Task: estimate the PBEsol result for a neutral N interstitial in RuO2 (space group Pa-3) (24-atom cell).
Answer: density of states within about 0.4 eV of the Fermi energy 0.487 states/eV per atom